Compound & System & Method & Remark & Isotropic ¹H hyperfine coupling [MHz] & Principal ¹H hyperfine value (smallest in size) [MHz] & Principal ¹H hyperfine value (middle in size) [MHz] & Principal ¹H hyperfine value (largest in size) [MHz] \\
\hline
amorphous InGaZnO$_4$ & H atom (neighbours Zn at 1.61 Å (which has 4 O), In at 1.98 Å (4 O); nearest O at 2.42 and 2.44 Å) with the most spin in its sphere at interstitial H (charge 0; as H on metal; nearest metals Zn at 1.6 Å, In at 2.0 Å, Zn at 2.5 Å, Zn at 2.7 Å and Ga at 3.0 Å) & HSE06 on r²SCAN geometries & a learned potential made the glass; the structure isn't a minimum in HSE06; this form is never the stable one in HSE06 & 645 & 644 & 644 & 648 \\